{"compound": "hexagonal trisilicon tetranitride", "space_group": "P63/m, #176", "system": "β-Si3N4-type structure, in shear on (10-10) along [-12-10], other stresses relaxed", "method": "r2SCAN", "remark": "past the peak, where the crystal may have given way", "strain normal to the plane (at 27.1% shear strain) [%]": 1.4}
{"compound": "Si", "space_group": "Fd-3m", "system": "in biaxial tension in (100), equal strains in the plane, free along its normal", "method": "r2SCAN", "strain normal to the plane (at 12% biaxial strain) [%]": -10.3, "strain normal to the plane (at 14% biaxial strain) [%]": -12.6, "strain normal to the plane (at 16% biaxial strain) [%]": -15.7, "strain normal to the plane (at 18% biaxial strain) [%]": -19.6, "strain normal to the plane (at 18.5% biaxial strain) [%]": -20.9, "strain normal to the plane (at 19% biaxial strain) [%]": -22.1}